Calculated properties

* MgSiAsP in Cc, No. 9, n-type carriers: HSE06 + SOC peak relaxation-time-normalized power factor at 300 K 5.6 ×10¹⁰ W/(m K² s), peak relaxation-time-normalized power factor at 600 K 20 ×10¹⁰ W/(m K² s), peak relaxation-time-normalized power factor at 900 K 39 ×10¹⁰ W/(m K² s)